[PW91] AgCu2Sn in P3m1: ΔH_f = 0.13 eV atom⁻¹
[HSE06@PBE] ordered Ga₂.₅Al₀.₅NP₂ in Cm, No. 8, -1% uniaxial strain along [010]: theoretical energy gap = 1.03 eV
[HSE06] MoSn₂ in P6₂22, No. 180 (remark: doubtful: the step to a band edge, which was taken from another method's bands, may not hold here): theoretical min. direct gap = 0.847 eV
[PBE+U] Gd₃Ag₂As₃ in P6₃/mmc, No. 194: volume per atom = 23.2 Å^3/atom
[PBE] RbCaBr₂I in Pmma, No. 51, +2.4% uniaxial strain along [001], other dimensions held: theoretical energy gap = 3.41 eV
[PBE] TaPtSe₂Te₂ in P3m1, No. 156: theoretical energy gap = 0.00 eV
[revTPSS] Fe2Pt3Ni3 in P4mm, -1% uniaxial strain along [001]: D(E) averaged from about 0.2 eV below to about 0.2 eV above E_F = 0.811 states/eV per atom, spin polarisation near the Fermi level = -51.97 %, maximum atom-resolved spin moment = 3.096 Bohr magnetons
[r2SCAN] RuNiSi₄ in R3̄m, No. 166 (remark: doubtful: it includes the strain energy of another functional's geometry): ΔH_f = -0.32 eV atom⁻¹
[r2SCAN] Sr₃SbFeO₆ in R3̄c, No. 167: theoretical gap between occupied and unoccupied bands at the sampled k-points (may overestimate the band gap, reported as 0 below 0.1 eV) = 0.00 eV
[PET-MAD-S 1.6 (machine-learned potential)] Sn3Sb4 in P63/m: B_0 = 14 GPa
[SevenNet-l3i5 (machine-learned potential)] Tl₂OsCl₃Br₃ in Fmm2, No. 42, +3.6% biaxial strain in the (001) plane: volume per atom = 31.1 Å^3/atom
[HSEsol] ordered AsSeBr₀.₂₅Cl₀.₂₅I₀.₅, two-dimensional structure (remark: doubtful: the k-points may have missed a band edge, or a crossing of bands): E_vac − E_CBM = 4.00 eV